cubic Sr2Sn [Fm-3m, cubic]; r2SCAN meta-GGA; mean Bader basin volume V_Bader of Sr 25.8 Å³; mean Bader basin volume V_Bader of Sn 76.9 Å³
Sr2Co3 [P-3m1]; r2SCAN+rVV10; mean Bader basin volume V_Bader of Sr 31.5 Å³; mean Bader basin volume V_Bader of Co 18.8 Å³
Cu2O [Cmcm]; r2SCAN meta-GGA; mean Bader basin volume V_Bader of Cu 14.1 Å³; mean Bader basin volume V_Bader of O 11.0 Å³
orthorhombic Sr2PtAgAl4 [Amm2, orthorhombic]; r2SCAN meta-GGA; mean Bader basin volume V_Bader of Sr 20.6 Å³; mean Bader basin volume V_Bader of Pt 39.8 Å³; mean Bader basin volume V_Bader of Ag 32.4 Å³; mean Bader basin volume V_Bader of Al 17.6 Å³
hexagonal SrGaAsO [P63mc, hexagonal]; r2SCAN meta-GGA; mean Bader basin volume V_Bader of Sr 18.5 Å³; mean Bader basin volume V_Bader of Ga 14.8 Å³; mean Bader basin volume V_Bader of As 32.1 Å³; mean Bader basin volume V_Bader of O 17.5 Å³
PdCu4Ga [P-3m1]; r2SCAN meta-GGA; mean Bader basin volume V_Bader of Pd 15.9 Å³; mean Bader basin volume V_Bader of Cu 11.7 Å³; mean Bader basin volume V_Bader of Ga 12.5 Å³
tetragonal Ta4Ru5Zn [P4/mmm, tetragonal]; r2SCAN meta-GGA; mean Bader basin volume V_Bader of Ta 13.1 Å³; mean Bader basin volume V_Bader of Ru 17.8 Å³; mean Bader basin volume V_Bader of Zn 11.7 Å³
trigonal FeGeSbO6 [P-31c, trigonal]; r2SCAN+U; mean Bader basin volume V_Bader of Fe 8.0 Å³; mean Bader basin volume V_Bader of Ge 6.0 Å³; mean Bader basin volume V_Bader of Sb 8.8 Å³; mean Bader basin volume V_Bader of O 11.9 Å³
tetragonal CaPdPtSi2 [I-4m2, tetragonal]; r2SCAN meta-GGA; mean Bader basin volume V_Bader of Ca 13.0 Å³; mean Bader basin volume V_Bader of Pd 19.4 Å³; mean Bader basin volume V_Bader of Pt 23.7 Å³; mean Bader basin volume V_Bader of Si 15.4 Å³
cubic CaRhZn4 [F-43m, cubic]; r2SCAN meta-GGA; mean Bader basin volume V_Bader of Ca 12.1 Å³; mean Bader basin volume V_Bader of Rh 22.3 Å³; mean Bader basin volume V_Bader of Zn 14.7 Å³
monoclinic Mn2Pd3Pt2 [C2/m, monoclinic]; r2SCAN meta-GGA; mean Bader basin volume V_Bader of Mn 10.4 Å³; mean Bader basin volume V_Bader of Pd 15.7 Å³; mean Bader basin volume V_Bader of Pt 18.2 Å³
monoclinic YMnAl11 [C2/m, monoclinic]; r2SCAN meta-GGA; mean Bader basin volume V_Bader of Y 16.5 Å³; mean Bader basin volume V_Bader of Mn 19.5 Å³; mean Bader basin volume V_Bader of Al 16.4 Å³
monoclinic Tl3SeF [P21/m, monoclinic]; r2SCAN+rVV10; mean Bader basin volume V_Bader of Tl 30.1 Å³; mean Bader basin volume V_Bader of Se 32.6 Å³; mean Bader basin volume V_Bader of F 14.1 Å³
triclinic C8H7CdFO6 [P-1, triclinic]; r2SCAN+rVV10; mean Bader basin volume V_Bader of Cd 14.8 Å³; mean Bader basin volume V_Bader of H 3.5 Å³; mean Bader basin volume V_Bader of C 8.6 Å³; mean Bader basin volume V_Bader of O 16.3 Å³; mean Bader basin volume V_Bader of F 16.2 Å³
trigonal Ti2TaS6 [P-31m, trigonal]; r2SCAN+rVV10; mean Bader basin volume V_Bader of Ti 8.8 Å³; mean Bader basin volume V_Bader of Ta 11.8 Å³; mean Bader basin volume V_Bader of S 24.1 Å³
Ag4ScF7 [C2/m]; r2SCAN meta-GGA; mean Bader basin volume V_Bader of Ag 19.2 Å³; mean Bader basin volume V_Bader of Sc 7.9 Å³; mean Bader basin volume V_Bader of F 13.4 Å³
KNbS6 [Cc]; r2SCAN meta-GGA; mean Bader basin volume V_Bader of K 21.7 Å³; mean Bader basin volume V_Bader of Nb 11.6 Å³; mean Bader basin volume V_Bader of S 26.5 Å³
Y2Rh2Zn3 [C2/m]; r2SCAN meta-GGA; mean Bader basin volume V_Bader of Y 15.6 Å³; mean Bader basin volume V_Bader of Rh 22.8 Å³; mean Bader basin volume V_Bader of Zn 17.0 Å³
rhombohedral K2Sn(SO4)2 [R-3m, rhombohedral]; r2SCAN meta-GGA; mean Bader basin volume V_Bader of K 17.6 Å³; mean Bader basin volume V_Bader of Sn 19.2 Å³; mean Bader basin volume V_Bader of S 3.5 Å³; mean Bader basin volume V_Bader of O 14.7 Å³
Y3Zn3Al2 [Cmcm]; r2SCAN meta-GGA; mean Bader basin volume V_Bader of Y 17.7 Å³; mean Bader basin volume V_Bader of Zn 25.8 Å³; mean Bader basin volume V_Bader of Al 19.5 Å³
C12H16Cl2N2O [P-1]; r2SCAN+rVV10; mean Bader basin volume V_Bader of C 10.2 Å³; mean Bader basin volume V_Bader of H 5.1 Å³; mean Bader basin volume V_Bader of O 21.1 Å³; mean Bader basin volume V_Bader of N 12.5 Å³; mean Bader basin volume V_Bader of Cl 34.0 Å³
C13H9AgN4O3 [Cc]; r2SCAN+rVV10; mean Bader basin volume V_Bader of Ag 21.6 Å³; mean Bader basin volume V_Bader of C 9.6 Å³; mean Bader basin volume V_Bader of O 16.0 Å³; mean Bader basin volume V_Bader of N 11.2 Å³; mean Bader basin volume V_Bader of H 5.8 Å³
hexagonal La2NiBeI [P-6m2, hexagonal]; r2SCAN+rVV10; mean Bader basin volume V_Bader of La 25.5 Å³; mean Bader basin volume V_Bader of Ni 25.4 Å³; mean Bader basin volume V_Bader of Be 9.5 Å³; mean Bader basin volume V_Bader of I 41.4 Å³
orthorhombic Ca3AgGa2 [Cmmm, orthorhombic]; r2SCAN meta-GGA; mean Bader basin volume V_Bader of Ca 14.9 Å³; mean Bader basin volume V_Bader of Ag 33.9 Å³; mean Bader basin volume V_Bader of Ga 34.3 Å³
LaCu2Si [R-3m]; r2SCAN meta-GGA; mean Bader basin volume V_Bader of La 23.6 Å³; mean Bader basin volume V_Bader of Cu 15.7 Å³; mean Bader basin volume V_Bader of Si 19.2 Å³
GdSbAt6 [C2]; r2SCAN+rVV10; mean Bader basin volume V_Bader of Gd 19.1 Å³; mean Bader basin volume V_Bader of Sb 24.9 Å³; mean Bader basin volume V_Bader of At 52.7 Å³
Hf2MoGa5 [I4/mmm]; r2SCAN meta-GGA; mean Bader basin volume V_Bader of Hf 14.3 Å³; mean Bader basin volume V_Bader of Mo 18.5 Å³; mean Bader basin volume V_Bader of Ga 17.1 Å³
orthorhombic Sr2PtO4 [Pbam, orthorhombic]; r2SCAN meta-GGA; mean Bader basin volume V_Bader of Sr 16.5 Å³; mean Bader basin volume V_Bader of Pt 14.1 Å³; mean Bader basin volume V_Bader of O 13.2 Å³
Ru2I3Br3 [Pm]; r2SCAN+rVV10; mean Bader basin volume V_Bader of Ru 14.8 Å³; mean Bader basin volume V_Bader of I 38.2 Å³; mean Bader basin volume V_Bader of Br 31.4 Å³
monoclinic BaRhF5 [C2/c, monoclinic]; r2SCAN meta-GGA; mean Bader basin volume V_Bader of Ba 25.0 Å³; mean Bader basin volume V_Bader of Rh 12.3 Å³; mean Bader basin volume V_Bader of F 16.3 Å³
SrLa2HfO6 [R3]; r2SCAN meta-GGA; mean Bader basin volume V_Bader of Sr 16.5 Å³; mean Bader basin volume V_Bader of La 19.7 Å³; mean Bader basin volume V_Bader of Hf 10.3 Å³; mean Bader basin volume V_Bader of O 15.5 Å³
monoclinic NaPbPdO4 [C2/c, monoclinic]; r2SCAN meta-GGA; mean Bader basin volume V_Bader of Na 9.3 Å³; mean Bader basin volume V_Bader of Pb 15.0 Å³; mean Bader basin volume V_Bader of Pd 13.3 Å³; mean Bader basin volume V_Bader of O 15.3 Å³